Within DD-RSH-CAM, a K substitutional on Zr in ordered Hf0.5Zr0.5O2 in P21, no. 4 (atomically ordered alloy) is found to have a K–O nearest-neighbour bond length for charge +1 of 2.35 Å, an off-centre displacement of the K atom at charge +1 of 0.37 Å, a K–O nearest-neighbour bond length for charge -1 of 2.36 Å, an off-centre displacement of the K atom at charge -1 of 0.38 Å, a K–O nearest-neighbour bond length for charge -2 of 2.31 Å and an off-centre displacement of the K atom at charge -2 of 0.15 Å.
Within DD-RSH-CAM, K on Zr's site in Pb2ZrTiO6 in R3m (remark: this charge state isn't settled) is found to have a K–O nearest-neighbour bond length for charge -3 of 2.28 Å and an off-centre displacement of the K atom at charge -3 of 0.19 Å.
A K substitutional on Pb in tetragonal lead titanate in P4mm, no. 99 was studied in DD-RSH-CAM, where its K–O nearest-neighbour bond length for charge +1 equals 2.71 Å, its off-centre displacement of the K atom at charge +1 equals 0.39 Å, its K–O nearest-neighbour bond length for charge -1 equals 2.74 Å and its off-centre displacement of the K atom at charge -1 equals 0.29 Å.